Calculated properties

1. C8H11N5O3 (space group P-1): r²SCAN+rVV10 E_f -0.35 eV atom⁻¹
2. intermetallic MgHfCu2 (space group #123): DFT (r2SCAN) J_s 0.060 T, electron spin polarisation at ε_F 20 %
3. RbSi (rubidium silicide) (space group #218): DFT (r2SCAN) average Bader charge of Rb 0.74 e, average Bader charge of Si -0.74 e
4. CsSiP2O7F (space group #4): DFT (r2SCAN) band-gap shift per unit pressure 131 meV/GPa, computed bandgap volume deformation potential α_V -4.89 eV, computed rate of change of the minimum vertical gap with the natural logarithm of volume -4.89 eV, bulk modulus −V(∂P/∂V) 37.2 GPa
5. Na2CeBiSe4 (space group P2/m): r²SCAN+rVV10 hole effective mass along b 25 m0
6. Ag2InCl5 (space group Cm): r²SCAN+rVV10 splitting of the top two valence bands 0.78 eV
7. intermetallic Y4Ni4Ga (space group #12): DFT (r2SCAN) E_f -0.46 eV atom⁻¹
8. intermetallic HfCo7 (space group #123): DFT (r2SCAN) unscreened Drude ħω_p 3.76 eV, lowest principal unscreened plasma frequency 3.34 eV, lowest plasmon energy ħω_pl 11.28 eV, negative of the ratio of the real to the imaginary part of the permittivity at 633 nm 0.14, solar absorptance of an opaque sample 36 %, fraction of daylight transmitted by a 10-nm-thick film 16 %
9. intermetallic CuAu5Ga4 (space group #12): DFT (r2SCAN) elastic constant C11 136 GPa, elastic constant C12 96.8 GPa, elastic constant C13 102 GPa, elastic constant C22 94.8 GPa, elastic constant C23 80.7 GPa, elastic constant C33 191 GPa
10. RbNa2TaO4 (space group I-42m): r²SCAN shifted to the HSE06 gap absorption threshold for vertical transitions at α = 1 μm⁻¹ 6.32 eV, computed absorption onset relative to the band gap 0.75 eV, absorption threshold for vertical transitions at α = 10 μm⁻¹ 7.27 eV, linear absorption coefficient (direct transitions, 589 nm) 0.00 per μm, theoretical maximum power conversion efficiency of a 0.5 μm thick solar cell from direct absorption 0.0 %
11. La2LuRhO6 (space group P21/c): DFT (r2SCAN) mean atomic volume 13.5 Å³ per atom
12. Gd2OSe2 (space group #62): DFT (r2SCAN) magnetization M 0.00 μB/atom
13. intermetallic Fe2Pd5Pt5 (space group #12): DFT (r2SCAN) number of electrons in occupied 3d states per Fe atom 6.3, occupied Fe 3d band center relative to the Fermi level -4.00 eV, number of electrons in occupied 4d states per Pd atom 9.3, occupied Pd 4d band center relative to the Fermi level -2.95 eV, number of electrons in occupied 5d states per Pt atom 9.0, occupied Pt 5d band center relative to the Fermi level -3.29 eV
14. PrRh2P2 (praseodymium rhodium phosphide) (space group #129): DFT (r2SCAN) (remark: metallic, and in good metals electrons carry most of the heat) ratio of bulk modulus to shear modulus 2.25, longitudinal sound velocity v_L 5.71 km s⁻¹, transverse elastic wave velocity v_t 3.02 km s⁻¹, mean sound velocity v_m 3.37 km s⁻¹, T_D 393 K, minimum phonon thermal conductivity 1.0 W/m·K
15. VCoNi (space group Cmcm): DFT (r2SCAN) electric field gradient V_zz at V -1.15 ×10²¹ V/m², EFG asymmetry parameter η at the V site 0.35, unsigned quadrupole coupling constant (QCC) of V 1.45 MHz, highest zero-field quadrupole resonance frequency of the V nuclei 0.306 MHz, electric field gradient V_zz at Co 3.09 ×10²¹ V/m², EFG asymmetry parameter η at the Co site 0.45
16. intermetallic Ba2PtBi3 (space group #69): r²SCAN+rVV10 interband imaginary permittivity ε″ at 0.5 eV 24, interband imaginary permittivity ε″ at 0.75 eV 17, interband imaginary permittivity ε″ at 1 eV 13, interband imaginary permittivity ε″ at 1.25 eV 15, interband imaginary permittivity ε″ at 1.5 eV 15, interband imaginary permittivity ε″ at 2 eV 17